Simulation summary

Calculations on arsenic at a substitutional site in trigonal elemental selenium (1/27 substitution) with DFT (PBE) yield a mean distance from the doped site to its 2 nearest neighbours of 2.491 Å.
Calculations on a bromine atom occupying an oxygen lattice site (2-fold site) in titanium(IV) oxide in No. 62 (1/16 substitution) with DFT (PBEsol) yield a mean distance from the doped site to its 2 nearest neighbours of 2.553 Å and a change in volume per atom of -0.537 %.
With DFT (PBE), we obtain for Sb substituting for S in S in P3221 (1 in 27) a mean distance from the doped site to its 2 nearest neighbours of 2.466 Å and a change in volume per atom of 3.058 %.
Calculations on a fluorine atom occupying an oxygen lattice site (next to 2 Hf) in PbSrHfTiO6 in No. 25 (4.17% F substitution) with DFT (PBEsol) (remark: doubtful) yield a mean distance from the doped site to its 2 nearest neighbours of 2.163 Å.
With DFT (PBE), we obtain for a sulfur atom occupying a boron lattice site (site 1 of 2) in FeNiB2 in No. 26 (25% S substitution) a mean distance from the doped site to its 2 nearest neighbours of 2.010 Å and a change in volume per atom of 25.14 %.
With DFT (PBE), we obtain for an indium atom occupying a mercury lattice site in cinnabar-type mercury(II) telluride (1/12 substitution) (remark: doubtful) a mean distance from the doped site to its 2 nearest neighbours of 2.883 Å.
Calculations on a chlorine atom occupying an oxygen lattice site (3-fold site) in SrAg4PbO4 in No. 5 (1/12 substitution) with DFT (PBE) yield a mean distance from the doped site to its 2 nearest neighbours of 2.593 Å and a change in volume per atom of 5.762 %.
With DFT (PBE), we obtain for an aluminum atom occupying a mercury lattice site (site 4 of 4) in Hg3SSeBr2 in No. 5 (16.7% Al substitution) a mean distance from the doped site to its 2 nearest neighbours of 2.302 Å and a change in volume per atom of 18.45 %.